DFT results

monoclinic ZrO$_{2}$ (P2$_{1}$/c), F$_{i}$-Cl$_{O}$ associate, defect charge 0, O site with CN = 3, host d(O–Zr) = 2.05–2.16 Å / r²SCAN (remark: such values missed their lab check, which had only other elements) / initial-state Zr 3d core-level binding energy shift relative to the pristine crystal for an atom 2.1 Å from the defect center 0.18 eV / initial-state Zr 3d core-level binding energy shift relative to the pristine crystal for an atom 2.3 Å from the defect center 0.41 eV / initial-state Zr 3d core-level binding energy shift relative to the pristine crystal for an atom 2.5 Å from the defect center 0.20 eV / initial-state Zr 3d core-level binding energy shift relative to the pristine crystal for an atom 3.6 Å from the defect center 0.29 eV / initial-state Zr 3d core-level binding energy shift relative to the pristine crystal for an atom 3.7 Å from the defect center 0.11 eV / initial-state Zr 3d core-level binding energy shift relative to the pristine crystal for an atom 4.1 Å from the defect center 0.18 eV
HfZrO4 (Pc), interstitial H, polar orthorhombic phase, Hf and Zr in alternate (001) planes, charge -1 / r²SCAN (remark: such values missed their lab check, which had only other elements) / initial-state Zr 3d core-level binding energy shift relative to the pristine crystal for an atom 1.9 Å from the defect center -0.36 eV / initial-state Zr 3d core-level binding energy shift relative to the pristine crystal for an atom 3.1 Å from the defect center -0.10 eV / initial-state Zr 3d core-level binding energy shift relative to the pristine crystal for an atom 4.1 Å from the defect center -0.36 eV